DFT (r2SCAN) predicts that an O atom (bonded to 1 In, 1 Ga and 1 Zn; 2.92 Å from the defect) at an O vacancy holding one H (charge -1; as H on metal; the missing O was bonded to 2 In and 1 Ga; nearest metals Ga at 2.0 Å, In at 2.4 Å, In at 2.4 Å, Zn at 3.1 Å and Ga at 3.1 Å) in amorphous oxide with a metal composition of In:Ga:Zn = 2:1:3 (remark: not checked against measurements; a learned potential made the glass; it may ionize in a larger cell; metals trap two of the electrons, and in HSE06 such forms are almost never as stable as charge +1; includes a lasting rearrangement of the glass; without the cell's charged background, about 0.2 eV higher per unit of positive charge; with the core hole its sign may differ) has an initial-state O 1s binding energy relative to the average for oxygen in the defect-free film of 0.08 eV and a ΔE_B(O 1s, initial state) with respect to the same site in the defect-free cell of -0.15 eV. DFT (r2SCAN) gives an O atom (neighbours In at 2.12 Å (which has 6 O), In at 2.15 Å (6 O), In at 2.21 Å (6 O)) in amorphous In2O3 (defect-free, quenched sample 5) (remark: not checked against measurements; a learned potential made the glass) an initial-state O 1s binding energy relative to the average for oxygen in the defect-free film of 0.03 eV. DFT (r2SCAN) gives an O atom (bonded to 4 In; 2.70 Å from the defect) (the lower in shift of 2 such) at an O vacancy holding one H (charge -1; as H on metal; the missing O was bonded to 4 In; nearest metals In at 1.8 Å, In at 1.9 Å, In at 2.1 Å, In at 2.8 Å and Ga at 3.7 Å) in amorphous oxide with a metal composition of In:Ga:Zn = 5:1:3 (remark: not checked against measurements; a learned potential made the glass; it may ionize in a larger cell; metals trap two of the electrons, and in HSE06 such forms are almost never as stable as charge +1; without the cell's charged background, about 0.2 eV higher per unit of positive charge; with the core hole its sign may differ) an initial-state O 1s binding energy relative to the average for oxygen in the defect-free film of -0.10 eV and a ΔE_B(O 1s, initial state) with respect to the same site in the defect-free cell of -0.02 eV. DFT (r2SCAN) predicts that an O atom (bonded to 3 Ga; 3.46 Å from the defect) at interstitial H (charge +1; as a hydroxyl; nearest metals Ga at 2.5 Å, Ga at 2.6 Å, In at 2.8 Å, Ga at 2.8 Å and In at 2.9 Å) in amorphous In-Ga-O with In:Ga = 1:5 (remark: not checked against measurements; a learned potential made the glass; without the cell's charged background, about 0.2 eV higher per unit of positive charge; with the core hole its sign may differ) has an initial-state O 1s binding energy relative to the average for oxygen in the defect-free film of -0.09 eV and a ΔE_B(O 1s, initial state) with respect to the same site in the defect-free cell of -0.12 eV. DFT (r2SCAN) gives an O atom (bonded to 3 In and 1 Zn; 2.86 Å from the defect) at interstitial H (charge +1; as a hydroxyl; nearest metals Zn at 2.3 Å, Zn at 2.4 Å, Zn at 2.6 Å, Zn at 2.6 Å and Zn at 2.6 Å) in amorphous In-Zn-O with In:Zn = 1:2 (remark: not checked against measurements; a learned potential made the glass; without the cell's charged background, about 0.2 eV higher per unit of positive charge; with the core hole its sign may differ) an initial-state O 1s binding energy relative to the average for oxygen in the defect-free film of -0.33 eV and a ΔE_B(O 1s, initial state) with respect to the same site in the defect-free cell of 0.08 eV. DFT (r2SCAN) predicts that an O atom (bonded to 1 In and 2 Ga; 3.76 Å from the defect) at interstitial H (charge +1; as a hydroxyl; nearest metals Ga at 2.4 Å, Zn at 2.6 Å, Ga at 2.7 Å, Ga at 2.9 Å and Zn at 3.0 Å) in amorphous oxide with a metal composition of In:Ga:Zn = 1:3:2 (remark: not checked against measurements; a learned potential made the glass; without the cell's charged background, about 0.2 eV higher per unit of positive charge; with the core hole its sign may differ) has an initial-state O 1s binding energy relative to the average for oxygen in the defect-free film of 0.10 eV and a ΔE_B(O 1s, initial state) with respect to the same site in the defect-free cell of 0.05 eV. DFT (r2SCAN) predicts that an O atom (bonded to 1 In and 2 Ga; 3.98 Å from the defect) at interstitial H (charge +1; as a hydroxyl; nearest metals Ga at 2.6 Å, Ga at 2.6 Å, Ga at 2.7 Å, Ga at 3.1 Å and In at 3.3 Å) in amorphous In-Ga-O with In:Ga = 1:2 (remark: not checked against measurements; a learned potential made the glass; includes a lasting rearrangement of the glass; without the cell's charged background, about 0.2 eV higher per unit of positive charge; with the core hole its sign may differ) has an initial-state O 1s binding energy relative to the average for oxygen in the defect-free film of -0.56 eV and a ΔE_B(O 1s, initial state) with respect to the same site in the defect-free cell of 0.11 eV. DFT (r2SCAN) predicts that an O atom (bonded to 4 In; 3.97 Å from the defect) at interstitial H (charge +1; as a hydroxyl; nearest metals In at 2.6 Å, In at 2.6 Å, In at 2.6 Å, In at 2.8 Å and In at 3.4 Å) in amorphous In-Zn-O with In:Zn = 5:1 (remark: not checked against measurements; a learned potential made the glass; without the cell's charged background, about 0.2 eV higher per unit of positive charge; with the core hole its sign may differ) has an initial-state O 1s binding energy relative to the average for oxygen in the defect-free film of 0.12 eV and a ΔE_B(O 1s, initial state) with respect to the same site in the defect-free cell of 0.00 eV. DFT (r2SCAN) gives an O atom (neighbours Ga at 1.83 Å (which has 4 O), Ga at 1.96 Å (4 O), Zn at 1.98 Å (4 O); 2.56 Å from the defect) at an O vacancy holding one H (charge +1; as H on metal; the missing O was bonded to 2 Ga and 1 Zn; nearest metals Zn at 1.6 Å, Ga at 1.7 Å, Ga at 3.1 Å, Ga at 3.1 Å and Ga at 3.3 Å) in amorphous oxide with a metal composition of In:Ga:Zn = 1:4:1 (remark: not checked against measurements; a learned potential made the glass; without the cell's charged background, about 0.2 eV higher per unit of positive charge; with the core hole its sign may differ) an initial-state O 1s binding energy relative to the average for oxygen in the defect-free film of -0.40 eV and a ΔE_B(O 1s, initial state) with respect to the same site in the defect-free cell of -0.77 eV. DFT (r2SCAN) gives an O atom (bonded to 1 In and 3 Zn; 2.93 Å from the defect) at interstitial H (charge +1; as a hydroxyl; nearest metals Zn at 2.4 Å, Zn at 2.5 Å, In at 2.6 Å, In at 2.7 Å and In at 2.7 Å) in amorphous In-Zn oxide (In:Zn = 1:3) (remark: not checked against measurements; a learned potential made the glass; without the cell's charged background, about 0.2 eV higher per unit of positive charge; with the core hole its sign may differ) an initial-state O 1s binding energy relative to the average for oxygen in the defect-free film of -0.15 eV and a ΔE_B(O 1s, initial state) with respect to the same site in the defect-free cell of 0.05 eV. DFT (r2SCAN) gives an O atom (bonded to 3 In and 1 Ga; 2.39 Å from the defect) at interstitial H (charge -1; as a hydroxyl; nearest metals In at 2.6 Å, In at 2.7 Å, In at 2.8 Å, Zn at 3.2 Å and In at 3.2 Å) in amorphous oxide with a metal composition of In:Ga:Zn = 4:1:1 (remark: not checked against measurements; a learned potential made the glass; it may ionize in a larger cell; metals trap two of the electrons, and in HSE06 such forms are almost never as stable as charge +1; without the cell's charged background, about 0.2 eV higher per unit of positive charge; with the core hole its sign may differ) an initial-state O 1s binding energy relative to the average for oxygen in the defect-free film of 0.00 eV and a ΔE_B(O 1s, initial state) with respect to the same site in the defect-free cell of -0.18 eV. DFT (r2SCAN) predicts that an O atom (bonded to 2 In and 1 Zn; to 3 In without the defect; 2.48 Å from the defect) at an O vacancy (charge +2; the missing O was bonded to 2 In and 2 Zn; nearest metals Zn at 2.0 Å, In at 2.2 Å, Zn at 2.3 Å, In at 2.4 Å and In at 3.6 Å) in amorphous In-Zn-O with In:Zn = 2:1 (remark: not checked against measurements; a learned potential made the glass; includes a lasting rearrangement of the glass; without the cell's charged background, about 0.2 eV higher per unit of positive charge; with the core hole its sign may differ) has an initial-state O 1s binding energy relative to the average for oxygen in the defect-free film of -0.24 eV and a ΔE_B(O 1s, initial state) with respect to the same site in the defect-free cell of -0.45 eV. DFT (r2SCAN) gives an O atom (bonded to 3 In and 1 Ga; to 2 In and 1 Ga without the defect; 3.88 Å from the defect) at an O vacancy (charge +2; the missing O was bonded to 2 In, 1 Ga and 1 Zn; nearest metals In at 2.1 Å, Ga at 2.2 Å, In at 2.3 Å, Zn at 2.6 Å and In at 3.2 Å) in amorphous In-Ga-Zn oxide (In:Ga:Zn = 2:3:1) (remark: not checked against measurements; a learned potential made the glass; without the cell's charged background, about 0.2 eV higher per unit of positive charge; with the core hole its sign may differ) an initial-state O 1s binding energy relative to the average for oxygen in the defect-free film of 0.37 eV and a ΔE_B(O 1s, initial state) with respect to the same site in the defect-free cell of 0.22 eV. DFT (r2SCAN) gives an O atom (bonded to 1 In and 3 Zn; 2.40 Å from the defect) at interstitial H (charge -1; as H on metal; nearest metals Zn at 1.6 Å, Zn at 1.8 Å, Zn at 2.2 Å, Zn at 3.3 Å and Zn at 3.3 Å) in amorphous In-Zn-O with In:Zn = 1:5 (remark: not checked against measurements; a learned potential made the glass; usually not the lowest form at this charge; includes a lasting rearrangement of the glass; without the cell's charged background, about 0.2 eV higher per unit of positive charge; with the core hole its sign may differ) an initial-state O 1s binding energy relative to the average for oxygen in the defect-free film of -0.02 eV and a ΔE_B(O 1s, initial state) with respect to the same site in the defect-free cell of -0.15 eV. DFT (r2SCAN) predicts that an O atom (bonded to 2 In and 2 Zn; 3.98 Å from the defect) at two interstitial H from a split H2 (charge 0; as one H on metal and a hydroxyl; the metals nearest to either H are In at 1.7 Å, Zn at 2.4 Å, Zn at 2.4 Å, In at 2.8 Å and Zn at 3.4 Å) in low-density a-InGaZnO4 (ρ = 4.75 g/cm³) (remark: not checked against measurements; a learned potential made the glass; the structure isn't a minimum in HSE06; with the core hole its sign may differ) has an initial-state O 1s binding energy relative to the average for oxygen in the defect-free film of 1.03 eV and a ΔE_B(O 1s, initial state) with respect to the same site in the defect-free cell of 0.25 eV. DFT (r2SCAN) gives an O atom (bonded to 2 In and 2 Zn; 3.60 Å from the defect) at interstitial H (charge +1; as a hydroxyl; nearest metals Ga at 2.6 Å, In at 2.7 Å, In at 2.8 Å, In at 2.9 Å and Zn at 3.3 Å) in amorphous oxide with a metal composition of In:Ga:Zn = 5:1:6 (remark: not checked against measurements; a learned potential made the glass; without the cell's charged background, about 0.2 eV higher per unit of positive charge; with the core hole its sign may differ) an initial-state O 1s binding energy relative to the average for oxygen in the defect-free film of 0.05 eV and a ΔE_B(O 1s, initial state) with respect to the same site in the defect-free cell of 0.06 eV.